Within r²SCAN+rVV10, the band of the skeletal bend at B bonded to two F and Ir (mixed with the Ir-B stretch of B bonded to two F and Ir; symmetric B-F stretch of F bonded to B; the higher in wavenumber of 2 such; one mode per cell) at the reacting site before the step F* + BF2* → BF3 (earlier: BF3 dissociates at its bond to F) on bare Ir(111) (1.0 nm² cell) (remark: such values missed their lab check in r2SCAN+rVV10) is found to have a harmonic vibrational frequency of 580 cm^-1.
Within HSE06 on r²SCAN geometries, an In atom (bonded to 6 O at 2.14 to 2.29 Å) in non-crystalline In2O3 (defect-free, quenched sample 6) (remark: such values missed their lab check, which had only other elements; a learned potential made the glass) is found to have a ¹¹⁵In nuclear quadrupole coupling constant (C_Q) of 133 MHz.
Interstitial Ar diffusion in AuAl2 (Fm-3m) (on the way Ar takes a site of Al and pushes that atom out, at the highest saddle for diffusion in three dimensions, Ar next to 2 Au and 4 Al, host Al displaced off the lattice sites) was studied in r2SCAN, where its Bader charge on Ar equals -0.09 e and its Bader atomic volume of argon equals 19.5 Å^3.
The recoil ejection of F from the surface of surface obtained by adding 9.4 F atoms per nm² to bare Al(100) (kick along the outward normal to the F atom, which has 1 F-Al bond to the surface and is outermost, 1.27 nm² cell at 0 K) was studied in r²SCAN molecular dynamics (remark: this method missed its lab check on differences between elements' cohesive energies), where its minimum recoil energy for ejection equals 8.33 eV and its Eth(recoil)/E_removal(frozen atoms) equals 1.16.
A defect pair of a La dopant on a Hf site and a W dopant on a Hf site in ordered Hf0.5Zr0.5O2 (Pc) (an ordered alloy, in its lowest form at each charge) was studied in r2SCAN (remark: the supercell may bias an open shell's anisotropy; not checked against measurements), where its linear strain dependence of the formation energy under in-plane biaxial tension on (001), defect charge -1, Fermi level pinned at the valence band edge equals -207 meV/% and its strain coefficient of the formation energy for uniaxial stress along [100], tension positive, charge state q = -1, EF = VBM equals -40 meV/%.
Within r²SCAN+rVV10, Nd-doped tetragonal (P42/nmc) HfO2 with Nd on 6.25% of cation sites and compensating vacancies on 1.56% of O sites (clamped to the polar phase's (111) plane at 0% biaxial strain, in its own lowest orientation, one quasi-random Hf30Nd2O63 cell) (remark: not checked against measurements; the tetragonal cell is distorted, and is tetragonal only on average; 4f levels left out) is found to have a calculated E_gap (counting any defect levels) of 4.73 eV.
Within ωB97M-V/SMD//B3LYP-D4, Ge-Si bond breaking by HF2⁻(aq) in SiGe modeled as a GeH2(SiH3)-SiH3 cluster (4 further explicit waters, etchant at 1 mol/L, direct path with no adduct) (remark: this method missed its lab check; the change with temperature is unreliable; ωB97M-V's barriers for Ge and SiGe are far above those from measured etch rates) is found to have an activation free energy at 80 °C (largest rise from the reactants or any earlier minimum) of 163.8 kJ/mol and a log10 of the per-bond transition state theory rate in s⁻¹ at 80 °C in 1 M etchant of -11.4.
HCOOH* → CHOH* + O* on Cp-precovered Mo(321) (2.4 Cp/nm²) (1.67 nm² cell) was studied in RPBE//rev-vdW-DF2 (remark: the layer has a lower arrangement that the search missed), where its Ea from the adsorbed reactant equals 0.22 eV and its activation energy of the reverse reaction from the separately adsorbed products equals 1.30 eV.
Within r²SCAN+rVV10, the etch step (*Ge)(*Si)(*SiH)GeH + H2O(g) → (*Ge)(*Si)GeH(OH) + *SiH2 (H2O breaking the Ge-Si dimer bond) on H-terminated Si0.5Ge0.5(100)-(2×1) with one H per dimer atom (at the Ge that starts bonded to H at 1.54, Si at 2.40, Si at 2.46 and Ge at 2.44 Å, whose 2.46 Å bond breaks, 1.22 nm² cell) (remark: one random arrangement of the alloy; so low a frequency is only rough) is found to have a lower limit for the imaginary reaction-coordinate frequency of the activated complex of 183 cm^-1.
RuSi (Pm-3m) (under a constant hydrostatic pressure of 4 GPa, in shear on (110) along [001], other stresses relaxed, stress and strain counted from the hydrostatic state) was studied in r2SCAN, where its frequency of the softest non-translational phonon mode in a small supercell under 7% shear strain (negative values denote imaginary modes) equals 3.60 THz and its frequency of the softest non-translational phonon mode in a small supercell under 10.5% shear strain (negative values denote imaginary modes) equals 2.15 THz.
Within TASK on r²SCAN geometries, Sb-doped ZnTe (F-43m, 6.25% of Te sites substituted, 1.1×10²¹ cm⁻³) (periodic array of neutral dopants, at the undoped r2SCAN+rVV10 lattice, no spin-orbit coupling) (remark: not checked against measurements) is found to have a number of free holes per dopant atom of 1.
Within ωB97M-V/SMD//B3LYP-D4, Ti-O bond breaking by HF2⁻(aq) in TiO2 modeled as a Ti(OH)2F-OTi(OH)3 cluster (3 further explicit waters, etchant at 1 mol/L, a path on which the metal first binds the new group) (remark: this method missed its lab check; the change with temperature is unreliable; the metal has fewer neighbors than in many solids, so may react far more easily than its film; the metal may hold too few waters; ωB97M-V's barriers on metals are below measured ones; forms with a further bridge, which can be much lower, were left out) is found to have an activation free energy at 80 °C (largest rise from the reactants or any earlier minimum) of 55.5 kJ/mol and a log10 of the per-bond transition state theory rate in s⁻¹ at 80 °C in 1 M etchant of 4.7.
A Ba dopant on an Al site in ordered AlSb0.5As0.5 (P-4m2) (an ordered alloy) was studied in HSE06 (remark: not checked against measurements), where its lower limit of the stable charge states equals -1 e.
Within r²SCAN+rVV10 on rescaled r²SCAN geometries, C at a vacancy trap on the Ta sublattice of Ta2N (P-31m) (C next to 5 Ta, host N displaced off the lattice sites) (remark: not checked against measurements; the lowest interstitial has a host atom off its site, which may take a high barrier to reach; in the undisturbed crystal it would dissolve less, bind to vacancies more strongly and perhaps move faster) is found to have an Eb of interstitial C to the vacancy (no ZPE, Eb > 0 for attraction) of 0.18 eV and an Eb(C–vacancy) for interstitial C (positive = bound, incl. r²SCAN ZPE) of 0.19 eV.
Within RPBE ΔSCF on r²SCAN+rVV10 geometries, a surface Ru atom (bonded to 9 Ru, and to N of the adsorbate; 0.1 Å above the adsorbate-free surface's top heavy atom; one of 4 alike) beside intact adsorbed W(NtBu)2(NMe2)2 on bare Ru(0001) (coverage 0.63 per nm²) (remark: its lab check passed, but had no case like this; partly dissociated, with a bond stretched by over 18%; at best metastable, as a reacted form is lower) is found to have a Ru 3d5/2 binding energy (referenced to the Fermi level, calibrated to one measured line) of 279.78 eV and a Ru 3d5/2 chemical shift referenced to the substrate's own Ru 3d5/2 line of -0.21 eV.
CoCp2 adsorbed on fluorinated anatase TiO2(101), with 5.2 terminal F and 5.2 bridging F per nm² (coverage 0.86 per nm², intact) was studied in r²SCAN+rVV10 (remark: a self-trapped state could be lower; the gap nearly closes, so it's sensitive to the cell and method), where its net Bader charge of the adsorbate equals 0.98 e, its shift in the local vacuum level above the surface upon adsorption equals -3.50 eV and its absolute value of the Hirshfeld magnetic moment on the adsorbate equals 0.00 μ_B.